alpha-quartz SiO$_2$, nearest-neighbor Mg$_\text{Si}$–Na$_\text{i}$ pair, charge 0, spin 1/2, about C1 symmetry, nucleus: Na with 6 O at 2.19 to 2.46 Å, part of the defect, 2.46 Å from the atom with the most spin by r2SCAN on HSE06 geometries → quadrupole coupling eQVzz/h of ²³Na -5.54 MHz, net spin on the atom (in its Voronoi cell) -0.003 electrons